Computed values

Crystal & Theory & Shortest C–Hf bond length between adsorbate and surface [angstrom] & Shortest N–Hf bond length between adsorbate and surface [angstrom] & C–H bond distance in the adsorbate [angstrom] & Internal C-C bond length of the adsorbate [angstrom] & C–N bond distance in the adsorbate [angstrom] \\
\hline
CH2CN adsorbed on Hf/N-terminated HfN(100) & rev-vdW-DF2 & 2.49 & 2.30 & 1.10 & 1.39 & 1.19 \\